formula, space group, system, theory, remark, result
"initially bare Ge(100), with buckled dimers (p(2×2)), after adsorbing 9.4 H per nm²", -, "reaction H(g) → H(surface), 1.28 nm² cell", HSE06//r²SCAN+rVV10, "r2SCAN+rVV10 missed its lab check on metals; a rebuilt layer, which a real surface needn't reach", mean reaction energy between zero coverage and this coverage -2.69 eV
"gadolinium-doped HfO2 in the polar Pca2_1 phase, Gd on 6.25% of cation sites with compensating V_O on 1.56% of O sites", -, "(001) film, -1% biaxial strain, one Hf30Gd2O63 SQS", r²SCAN+rVV10, -, mean net Bader charge of Gd 2.19 e; mean net Bader charge of Hf 2.72 e; mean net Bader charge of O -1.37 e
"(Mg, Ti)-codoped w-AlN with Mg on 16.7% and Ti on 16.7% of cation sites", -, "single-domain (0001) epitaxial film, +3% biaxial strain, alloy modeled by one Al32Mg8Ti8N48 SQS", r²SCAN+rVV10, functionals disagree widely, clamped-ion contribution to the piezoelectric constant e33 -0.35 C m⁻²; ion-relaxation contribution to e33 3.48 C m⁻²
α-quartz SiO2(0001) with 9.7 geminal silanols per nm², -, "etch step (*O)SiF3 + H2(g) → *OH + SiHF3(g) (H2 breaking the last Si-O back bond; once the site has reacted with 1 HF), 1.44 nm² cell", transition-state theory on HSE06-D3(BJ)//r²SCAN+rVV10, r2SCAN+rVV10 missed its lab check on barriers, log10 of the reaction rate per free site in s⁻¹ from the gas phase at 1 Torr and 25 °C -32.2; log10 of the reaction rate per free site in s⁻¹ from the gas phase at 1 Torr and 250 °C -17.1; log10 of the reaction rate per free site in s⁻¹ from the gas phase at 1 Torr and 600 °C -9.2
amorphous indium gallium zinc oxide with an atomic ratio of In:Ga:Zn = 1:3:2, -, "O atom (bonded to 2 Ga and 1 Zn; 2.69 Å from the defect) at an O vacancy holding one H (charge -1; as H on metal; the missing O was bonded to 1 In and 3 Ga; nearest metals Ga at 1.8 Å, Ga at 2.2 Å, In at 2.2 Å, Ga at 2.4 Å and Ga at 3.0 Å)", HSE06 on r²SCAN geometries, "such values missed their lab check; a learned potential made the glass; metals trap two of the electrons, and in HSE06 such forms are almost never as stable as charge +1; includes a lasting rearrangement of the glass", ¹⁷O quadrupolar coupling constant C_Q 4.71 MHz
"B-doped m-Hf0.5Zr0.5O2 (P21/c), 12.5 cat% B, with 3.12% compensating O vacancies", -, "zero stress, one Hf14Zr14B4O62 special quasirandom structure (SQS)", HSE06, not checked against measurements, tr(ε_∞)/3 4.10
oxygen vacancy after addition of 2 H in the near-interface region of Al2O3 (amorphous) on In2O3(001) (bixbyite), -, 5.2 Å into the a-Al2O3 from interface 1, HSE06, one site in one model; not checked against measurements, "E_b relative to 2 free H atoms (positive if bound), at fixed charge q = 0 5.26 eV"
the reaction Ru(PF3)5(g) + 15 CH3CH(CH3)OH(g) → Ru(s) + 15 CH3C(CH3)O(g) + 5 PH3(g) + 15 HF(g), -, -, rev-vdW-DF2, "this method missed its lab check, putting depositions too far uphill", "E_elec(products) − E_elec(reactants) 20.32 eV; reaction free energy ΔG(T = 200 °C, p_i = 1 bar for each gas) 2.74 eV; reaction free energy ΔG(T = 300 °C, p_i = 1 bar for each gas) -0.35 eV; reaction free energy ΔG(T = 400 °C, p_i = 1 bar for each gas) -3.45 eV"
Mg in place of one Ti atom 4.2 Å below the Al-terminated γ-TiAl(110) surface, -, indices of the four-atom cell, rev-vdW-DF2, -, height of Mg relative to the top atomic plane of the clean surface -4.12 angstrom; shift of Mg from its lattice site 0.04 angstrom; minimum Mg–Ti interatomic distance 2.80 angstrom; minimum Mg–Al interatomic distance 2.87 angstrom; Bader effective charge of Mg 1.40 e; largest atomic displacement in the host lattice 0.07 angstrom
A-lanthanum(III) oxide, -, "oxygen divacancy (V_O–V_O), charge state -3, S = 3/2, on two O sites coordinated by 4 and 4 La at average distances of 2.39 and 2.39 Å respectively, approximately C_2h symmetry", DD-PBE0 on HSE06 geometries, the ground state is unsure, N↑ − N↓ summed over all La atoms 1.97 electrons; N↑ − N↓ summed over all O atoms 1.03 electrons
V_O in a-In-Ga-O (In:Ga = 1:5), -, "number of atoms: 180, sample index: 7, Fermi level: CBM, reference: ½O2", DD-PBE0, a learned potential made the glass; not checked against measurements, "sum of the lowest formation energy and the long-range migration barrier, charge +2 5.26 eV"
"beryllium-doped HfO2 in the polar Pca2_1 phase, Be on 6.25% of cation sites with compensating V_O on 3.12% of O sites", -, "at zero stress, single quasirandom Hf30Be2O62 supercell without domain walls, tensor axes: 1 long axis, 3 along P (P = 0 in fluorite)", r²SCAN+rVV10, not checked against measurements, e33 piezoelectric coefficient -1.17 C m⁻²; e31 piezoelectric coefficient -1.31 C m⁻²; e32 piezoelectric coefficient -1.23 C m⁻²; e15 piezoelectric coefficient -0.01 C m⁻²; e24 piezoelectric coefficient 0.71 C m⁻²
an extra O atom in amorphous Ta2N, -, "in one cell, at the most stable site, with nearby atoms Ta 1.99, Ta 2.14, Ta 2.36 Å away", r2SCAN, "a most stable site has a host atom moved to another place, and a lower one may have been missed; a learned potential made the glass", QTAIM charge on O -1.27 e; partial atomic volume Ω_O (rough estimate) 9.1 Å3; greatest distance moved by a host atom (one of the nitrogen atoms) 2.51 angstrom
amorphous indium gallium zinc oxide with an atomic ratio of In:Ga:Zn = 4:2:3, -, "O atom (bonded to 3 In; 3.61 Å from the defect) at interstitial H (charge -1; as H on metal; nearest metals Zn at 1.7 Å, In at 2.0 Å, Ga at 2.5 Å, Zn at 3.0 Å and In at 3.1 Å)", LAK on r²SCAN geometries, such values missed their lab check; a learned potential made the glass; usually not the lowest form at this charge; includes a lasting rearrangement of the glass, ¹⁷O quadrupolar coupling constant C_Q 5.70 MHz
"a rearranged form of amorphous Si3N4 with NH2 and NH, after replacing 3.4 NH2 per nm² by Br", -, 1.16 nm² cell, RPBE//r²SCAN+rVV10, "a rebuilt layer, which a real surface needn't reach; one patch of a glass that a learned potential made", "modification-induced vacuum level shift, measured against the potential deep inside the slab 1.15 eV"
"MgCp2 adsorbed on hydroxylated monoclinic HfO2(-111), with 2.3 terminal OH and 2.3 bridging OH per nm²", -, "coverage 0.76 per nm², intact", r²SCAN+rVV10, "not checked against measurements; partly dissociated, with a bond stretched by over 18%", "E_slab+ads − E_slab − E_ads,free -1.77 eV"
Ca2MgPd2, Immm, "r2SCAN structure, axes a < b < c", LAK, -, average carrier speed at the Fermi level 7.84 ×10⁵ m/s
a shorted capacitor of polar (Pca21) Hf0.5Zr0.5O2 (111) between N-ended VN(111) electrodes, -, "6 cation planes thick, ordered alloy, rock-salt VN strained to fit the film, abrupt single-domain model, polarization counted from cubic fluorite", RPBE on r²SCAN+rVV10 geometries, the same calculation in HSE06 missed its lab check; the electrode is strained by up to 6.9%; an electrode reconstructed, E_C − E_F at the interface that the polarisation points away from 1.45 eV; electron barrier Φ_e at the interface with positive bound polarization charge 1.34 eV; p-type SBH (polarization away from the interface) 2.67 eV; E_F − E_V at the interface that the polarisation points towards 2.79 eV
polar orthorhombic (Pca21) HfO2 with Si on 3.12% of the cation sites and uncompensated vacancies on 3.12% of the O sites, -, "stress-free, one quasi-random Hf31SiO62 cell, single domain, axis 1 the long one and 3 along the polarization as counted from fluorite", r²SCAN+rVV10, -, clamped-ion contribution to the piezoelectric constant e33 0.59 C m⁻²; ion-relaxation contribution to e33 -2.18 C m⁻²; frozen-ion elastic constant C33 445 GPa
H interstitial in amorphous Ga-Zn-O (Ga:Zn = 1:1), -, "number of atoms: 162, sample index: 4, Fermi level: CBM, reference: ½H2", HSE06 (relaxed in HSE06), a learned potential made the glass; not checked against measurements, "defect formation energy at the lowest-energy site, q = +1 -0.36 eV; formation energy at the most stable site in charge state -1 (hydride only at charge -1) 0.12 eV"
(111) BaF2 surface, -, "reaction Ba* + 2 F* + Hacac(g) → Ba vacancy + BaF(acac)(g) + HF(g) at a top Ba atom (originally bonded to 7 F), lateral cell area of 1.48 nm²", RPBE//r²SCAN+rVV10, r2SCAN+rVV10 missed its lab check on which materials etch, overall energy of reaction per atom etched 4.16 eV
the gas-phase dissociation SiCl3(O2CH) → SiCl2(O2CH) + Cl, -, -, CCSD(T)//ωB97X-D3(BJ), not checked against measurements, BDE at 0 K 4.78 eV
amorphous Ga-Zn mixed oxide with a molar Ga-to-Zn ratio of 1:5, -, "O atom (bonded to 1 Ga and 3 Zn at 1.86 to 2.19 Å), defect-free, melt-quenched sample 1", LAK on r²SCAN geometries, such values missed their lab check; a learned potential made the glass, ¹⁷O quadrupolar coupling constant C_Q -2.04 MHz
"H-covered Si(001)-(2×1) with rebonded SB step edges, apart from the reacting sites", -, "reaction Si2H6(g) → Si2H5* + H* (dissociative adsorption) at two neighbouring rebonded atoms at a step's foot (bare Si and bare Si), 4.73 nm² slab cell", transition-state theory on r²SCAN+rVV10, this method missed its lab check on barriers, log10 of the reaction rate per free site in s⁻¹ from the gas at 1 Torr and 400 °C 4.5; log10 of the reaction rate per free site in s⁻¹ from the gas at 1 Torr and 600 °C 4.1; log10 of the reaction rate per free site in s⁻¹ from the gas at 1 Torr and 800 °C 3.9; log10 of the reaction rate per free site in s⁻¹ from the gas at 1 Torr and 1000 °C 3.8
a-InGaZnO4, -, "O atom (bonded to 1 In, 1 Ga and 2 Zn at 1.88 to 2.18 Å), defect-free, melt-quenched sample 3", HSE06 on r²SCAN geometries, such values missed their lab check; a learned potential made the glass, ¹⁷O quadrupolar coupling constant C_Q -3.31 MHz
gaseous Mo(CO)3, -, name: tricarbonylmolybdenum, ωB97X-D3(BJ), -, ZPE correction 0.692 eV; lowest harmonic vibrational frequency 93 cm-1; highest ν_harm 2104 cm-1
isolated Tc⁰–Te⁰ atom pair, -, most stable electronic state found within the spin-unrestricted approach, scalar-relativistic CCSD(T), unlike r2SCAN's, net number of unpaired electrons at 1.8 Å 1
180° domain wall on (100) in ferroelectric orthorhombic Pca2_1 HfO2 with Ce substituted for Hf at the wall, -, "DW type: tetragonal pattern conserved with no polar-layer offset, charge: 0, defect position in nonpolar parent cell: (0, 0, 0), DW area per defect: 51 Å², DW motion: O stays in its cation tetrahedron", HSE06 on r²SCAN+rVV10 geometries, not checked against measurements; the fixed cell favours places midway through a step; depends on the cell's width, "energy barrier for the DW to step through the point defect, easy direction of motion 0.081 eV; activation energy for the domain wall to step through the defect (harder direction) 0.082 eV; overall activation energy for the domain wall to cross the defect, easier direction 0.427 eV; overall energy barrier for the domain wall to pass the defect, harder direction 0.431 eV"
alpha-aluminium oxide, -, "phosphorus-on-aluminum substitution (P_Al), lowest-energy configuration for each charge state", DD-r²SCAN, not checked against measurements, "V_rel (q = 0) 7.4 Å3; rate of change of formation energy with (001) in-plane biaxial tensile strain at charge 0 -77 meV/%; formation energy change per unit tensile strain under [100] uniaxial stress, defect charge 0 -27 meV/%"
Mo deposition on an Mo(110) substrate by thermal ALD with sequential exposures to Mo(C6H6)(CO)3 and then H2O, -, "doses: 10 Pa for 2 s then 100 Pa for 10 s, with 5 s purges", a mean-field microkinetic model on RPBE//rev-vdW-DF2 (worse than guessing on published processes), "this model missed its lab check; the model has no sink for the precursor's carbon, so any that stays limits growth; saturation is unsure, as dense layers rebuild the surface; self-limited growth, with solid Mo2C favoured; growth that counts as self-limited may still rise with the dose", net Mo gain per ALD cycle at a substrate temperature of 200 °C 21 atoms/nm²
V_O+2H near the interface of a-SiO2 on a-InGaZnO4 (model 2), -, 2.3 Å into the a-InGaZnO4 from interface 1, TASK, one site in one model; the glass itself may hold the carrier; the passivant doesn't stay bonded at the defect; the defect moves or rebonds away from this site; an unsure charge correction; its depth differs with its charge; the same calculation in HSE06 missed its lab check, "E(+4/0) − E_V, with E_V of amorphous InGaZnO4 2.25 eV"
amorphous In-Ga-Zn oxide (In:Ga:Zn = 4:1:1), -, "O atom (bonded to 1 In, 2 Ga and 1 Zn at 1.90 to 2.17 Å), defect-free, quenched sample 4", LAK on r²SCAN geometries, such values missed their lab check; a learned potential made the glass, ¹⁷O quadrupolar coupling constant C_Q 2.95 MHz